Simulation summary

| Formula | Symmetry | Case | Method | Remark | Result |
|---|---|---|---|---|---|
| SrCaZr2O6 | #25 | - | MACE-MPA-0 (machine-learned potential) | - | softest optical mode frequency at q = 0 (negative if unstable) 80.78 cm-1 |
| CaTiO2Te | P3m1 | - | PBE | - | softest optical mode frequency at q = 0 (negative if unstable) 103.4 cm-1 |
| P | - | sheet | PBEsol | - | softest optical mode frequency at q = 0 (negative if unstable) 112.1 cm-1 |
| CdZnSe2 | P63mc | - | Stillinger-Weber (force field) | - | softest optical mode frequency at q = 0 (negative if unstable) 43.86 cm-1 |
| Ga2AlPAs2 | #156 | - | r2SCAN | - | softest optical mode frequency at q = 0 (negative if unstable) 60.91 cm-1 |
| Mn2NF2Cl | #47 | - | SevenNet-0 (machine-learned potential) | not the ground state | softest optical mode frequency at q = 0 (negative if unstable) -39.21 cm-1 |
| rock salt hafnium nitride | #225 | -1.2% (001) biaxial strain | optB88-vdW | - | softest optical mode frequency at q = 0 (negative if unstable) 479.7 cm-1 |
| HfSiC2 | #186 | - | r2SCAN | - | softest optical mode frequency at q = 0 (negative if unstable) 50.98 cm-1; ⟨ε∞⟩ 10.85; n∞ (orientational average) 3.293 |
| GaB5N3As3 | #187 | - | GFN1-xTB (tight binding) | doubtful: it relaxed to a cell whose proportions differ from the given one's by over 8% | softest optical mode frequency at q = 0 (negative if unstable) -290.1 cm-1 |
| HfTi2SiO8 | #47 | - | SevenNet-l3i5 (machine-learned potential) | - | softest optical mode frequency at q = 0 (negative if unstable) -174.8 cm-1 |
| LaAlP2 | #156 | - | PET-OMAD-S (machine-learned potential) | - | softest optical mode frequency at q = 0 (negative if unstable) -33.44 cm-1 |
| LiLaHfTiO6 | #216 | - | PBEsol | - | softest optical mode frequency at q = 0 (negative if unstable) -226.7 cm-1; ⟨ε∞⟩ 5.574; n∞ (orientational average) 2.361; linear birefringence (e-ray index minus o-ray index) 0.000 |
| ordered W0.5Mo0.5 | #67 | -0.8% (001) biaxial strain | EAM (force field) | - | softest optical mode frequency at q = 0 (negative if unstable) 99.69 cm-1 |
| magnesium phosphide | #164 | - | PBEsol | - | softest optical mode frequency at q = 0 (negative if unstable) 162.3 cm-1; ⟨ε∞⟩ 9.323; n∞ (orientational average) 3.053 |
| B1 silver bromide | - | +0.5% (111) biaxial strain | GFN1-xTB (tight binding) | - | softest optical mode frequency at q = 0 (negative if unstable) 61.85 cm-1 |
| LaScO3 | P3m1 | - | PBE | - | softest optical mode frequency at q = 0 (negative if unstable) 129.4 cm-1 |
| cubic CsHgCl3 | - | uniaxial strain ε = -0.75% along [110] | MACE-MPA-0 (machine-learned potential) | - | softest optical mode frequency at q = 0 (negative if unstable) 36.23 cm-1 |
| YInTaNbO8 | #3 | - | MACE-MPA-0 (machine-learned potential) | - | softest optical mode frequency at q = 0 (negative if unstable) 91.28 cm-1 |
| CoSi | Pmmn | - | PBE | - | softest optical mode frequency at q = 0 (negative if unstable) 173.1 cm-1 |
| titanium orthosilicate | #82 | - | PBE | - | softest optical mode frequency at q = 0 (negative if unstable) 22.03 cm-1; ⟨ε∞⟩ 2.600; n∞ (orientational average) 1.612; linear birefringence (e-ray index minus o-ray index) 0.000 |
| Co5Pd3SiGe3 | #156 | - | MACE-MPA-0 (machine-learned potential) | - | softest optical mode frequency at q = 0 (negative if unstable) 49.18 cm-1 |
| CoCu2Al | #160 | - | MACE-MPA-0 (machine-learned potential) | - | softest optical mode frequency at q = 0 (negative if unstable) 86.93 cm-1 |
| cubic SrTiO3 | Pm-3m | -1% uniaxial strain along [110] | rigid-ion Morse (force field) | - | softest optical mode frequency at q = 0 (negative if unstable) 167.8 cm-1 |
| wurtzite indium phosphide | - | uniaxial strain ε = +3% along [0001] | PBE | - | softest optical mode frequency at q = 0 (negative if unstable) 54.61 cm-1 |
| InB4N4P | R3m | - | PET-OMat-S (machine-learned potential) | - | softest optical mode frequency at q = 0 (negative if unstable) 53.82 cm-1 |
| Pb3GeSe4 | #123 | - | GFN1-xTB (tight binding) | - | softest optical mode frequency at q = 0 (negative if unstable) -202.0 cm-1 |
| TaWS4 | - | two-dimensional (2D) nanosheet, biaxially strained in plane by +3.6% | PET-OMat-S (machine-learned potential) | - | softest optical mode frequency at q = 0 (negative if unstable) 107.9 cm-1 |
| B4 magnesium selenide | - | - | LDA | - | softest optical mode frequency at q = 0 (negative if unstable) 53.70 cm-1 |
| ordered W0.5Mo0.5S2 | #187 | - | GFN1-xTB (tight binding) | doubtful: it relaxed to a cell whose proportions differ from the given one's by over 8% | softest optical mode frequency at q = 0 (negative if unstable) 22.71 cm-1 |
| CoV2RuO6 | #146 | - | PET-OMat-S (machine-learned potential) | - | softest optical mode frequency at q = 0 (negative if unstable) 127.8 cm-1 |
| HfSnS4 | #164 | - | PBE+D3(BJ) | - | softest optical mode frequency at q = 0 (negative if unstable) 24.19 cm-1 |
| HfZn2Al | #123 | - | PET-OMat-S (machine-learned potential) | - | softest optical mode frequency at q = 0 (negative if unstable) 117.7 cm-1 |